[r2SCAN with a full core hole] am-InGaZnO4, O atom (neighbours Ga at 1.98 Å (which has 4 O), In at 2.13 Å (5 O), Zn at 2.16 Å (5 O), In at 2.20 Å (5 O); 2.27 Å from the defect) at an O vacancy (charge +2; the missing O was bonded to 1 In, 2 Ga and 1 Zn; nearest metals Ga at 2.3 Å, In at 2.4 Å, Ga at 2.5 Å, Ga at 2.8 Å and Zn at 2.9 Å) (remark: such values missed their lab check; a learned potential made the glass): shift of the onset of the O K-edge absorption (relative to the same atom without the defect) = 0.13 eV, shift of the centroid of the O K-edge absorption (relative to the same atom without the defect) = 0.60 eV